Computed values

formula	symmetry	case	theory	average nearest-neighbour interatomic distance [Å]	shortest bond length from As to its first coordination sphere [Å]	maximum first-shell bond length around arsenic [Å]
hexagonal Al2B2N2AsP	P-6m2	shear strain of +3.6% between the [11-20] and [0001] directions	PBE+D3(BJ)	1.851	1.851	1.851